First-principles data

Within HSEsol, Mg3Sr (Fm-3m) is found to have a calculated electronic band gap of 0.0 eV. MoGe (P4/nmm, no. 129) was studied in HSE06, where its calculated electronic band gap equals 0.0 eV. BaCu2O2 (I41/amd, no. 141) ([100], [001] shear strain component = +4.5%) was studied in HSE06, where its calculated electronic band gap equals 2.6 eV. Hg2ZnSe2Te (I-4m2, no. 119) was studied in revPBE0, where its calculated electronic band gap equals 0.9 eV. MnCo2Al3 (P4/mmm, no. 123) was studied in SOGGA, where its calculated electronic band gap equals 0.0 eV. InAlN2 (Pmn21) (+1.6% uniaxial strain along [010], other dimensions held) was studied in LDA, where its calculated electronic band gap equals 1.1 eV. When Al0.5In0.5N (alloy, wurtzite, P63mc) is measured, the optical gap is 2.56 eV (film, sputtered on sapphire, degenerate n-type 10^20-10^21 cm-3, Burstein-Moss shifted). LuSbO4 (C2/m) was studied in r2SCANh+SOC, where its calculated electronic band gap equals 4.1 eV. Within HSE06, KAg2Cu3P2 (R-3m) is found to have a calculated electronic band gap of 0.0 eV.